* AgFePdF6 (R3): r2SCAN+U largest atomic moment 4.02 μB, magnetisation 0.27 T
* BaV2ReO8 (P-3m1): DFT-r2SCAN largest atomic moment 1.16 μB, magnetisation 0.00 T, lead of parallel spins over the best other order -60 meV per magnetic atom
* SrF (strontium monofluoride) (Fm-3m): DFT-PBE volume 22 Å³ per atom
* Cu2GaSe2Br (I-4m2): r2SCAN+rVV10 volume 22 Å³ per atom
* Ba2Mg17 (R-3m): DFT-r2SCAN density 2.26 g/cm³, energy above competing phases -7 meV/atom, cohesive energy 1.81 eV/atom, states at Fermi level 0.51 per eV per atom
* ZrPtBe2 (Fm-3m): DFT-r2SCAN formation energy -0.6 eV per atom
* MgCrF6 (R-3): DFT-PBE largest atomic moment 1.60 μB, magnetisation 0.22 T, size of the spin polarisation at Fermi level 100 %, lead of parallel spins over the best other order 4 meV per magnetic atom
* NaPdTiCl7 (C2/m): r2SCAN+U volume 30 Å³ per atom
* CrBr2F2 (Cmmm): r2SCAN+rVV10 theoretical least direct gap 0.27 eV
* Ca2MnRuGe2 (P4/nmm): DFT-r2SCAN largest atomic moment 3.94 μB, magnetisation 0.00 T, size of the spin polarisation at Fermi level 0.0 %, lead of parallel spins over the best other order -317 meV per magnetic atom
* vacancy-ordered double perovskite rubidium hexachlorotellurate: HSEsol theoretical least direct gap 3.50 eV, density 3.17 g/cm³; vs experiment: density 3.146 g/cm³
* AuBrF (C2/m): rev-vdW-DF2 binding energy of chains 319 meV/Å
* Li2MnFeO4 (P-421m): r2SCAN+U magnetic moment 0.1 μB per atom
* LiBaInSb2 (I-4m2): HSEsol formation energy -0.8 eV per atom
* BaPtSi3 (I4mm): DFT-PBE density 6.96 g/cm³, cohesive energy 4.84 eV/atom, states at Fermi level 0.34 per eV per atom
* TcMnP (Pnma): DFT-r2SCAN density 7.31 g/cm³, cohesive energy 4.87 eV/atom, states at Fermi level 0.35 per eV per atom
* V3OF5 (Pmn2_1): DFT-r2SCAN density 4.13 g/cm³, energy above competing phases -5 meV/atom, cohesive energy 5.38 eV/atom
* Ag4O3 (C2/m): DFT-r2SCAN density 7.07 g/cm³, energy above competing phases 18 meV/atom, cohesive energy 2.99 eV/atom, states at Fermi level 0.28 per eV per atom
* CsNiSb (Pnma): DFT-r2SCAN formation energy -0.3 eV per atom
* Hg4CdO5 (Imm2): the Wannier-Mott model (on r2SCAN's masses and permittivity) binding energy of the exciton by the Wannier-Mott model 0.224 eV, radius of the exciton by the Wannier-Mott model 5.6 Å
* KZn2PS (I4mm), gap: G0W0, wavelength: 589, thickness: 500: an independent-particle absorption spectrum (r2SCAN, shifted to G0W0's gap) theoretical height of the onset of absorption above the band gap 0.09 eV, refractive index at 589 nm 2.49, birefringence at 589 nm 0.166
* PbCO3 (lead carbonate) (R-3c): DFT-HSE06 theoretical band gap 4.5 eV; vs experiment: PbCO3 (Pnma): band gap 4.4 eV
* K2NaIrO6 (Fm-3m): DFT-r2SCAN magnetic moment 0.0 μB per atom
* LiMgGaH6 (C2): DFT-PBEsol density 1.95 g/cm³
* LiCr2Cl6 (C2): r2SCAN+U volume 20 Å³ per atom
* Ti3Ni (Pm-3n): DFT-r2SCAN largest atomic moment 0.27 μB, magnetisation 0.00 T, size of the spin polarisation at Fermi level 0.0 %, lead of parallel spins over the best other order -2 meV per magnetic atom
* CaZn2Sb2 (P-3m1): DFT-r2SCAN density 5.40 g/cm³, energy above competing phases -51 meV/atom, cohesive energy 2.59 eV/atom
* Cs2Li2TiTe4 (Ibam): DFT-PBE density 4.16 g/cm³, cohesive energy 3.18 eV/atom
* RbBe3H7 (P1): Slack's formula on r2SCAN+rVV10's elastic constants lattice thermal conductivity at 300 K by Slack's formula 2.5 W/(m K)
* CuFeSiO4 (Imma): r2SCAN+U (remark: the magnetic order is undecided) largest atomic moment 3.45 μB, magnetisation 0.00 T, lead of parallel spins over the best other order -1 meV per magnetic atom
* FeTiO3 (iron(II) titanate) (P-1): r2SCAN+U density 4.73 g/cm³, energy above competing phases -17 meV/atom; vs experiment: FeTiO3 (ilmenite, R-3): density 4.7 g/cm³
* hetaerolite (zinc manganite): r2SCAN+U+rVV10 magnetic moment 0.0 μB per atom